Computed values

We ran DFT-r2SCAN on the Ti–Sr complex (Ti_Zr–Sr_Zr) in baddeleyite (ZrO2) (q = -2) and found that its mean QTAIM charge q(O) of 2 atoms 3.2 Å from the centre of the defect is -1.29 e, its O Bader charge (one atom, 3.4 Å from the defect center) is -1.31 e, its O Bader charge (one atom, 3.5 Å from the defect center) is -1.34 e, its mean QTAIM charge q(O) of 2 atoms 4.0 Å from the centre of the defect is -1.35 e, its O Bader charge (one atom, 4.3 Å from the defect center) is -1.36 e and its Zr Bader charge (one atom, 4.3 Å from the defect center) is 2.63 e.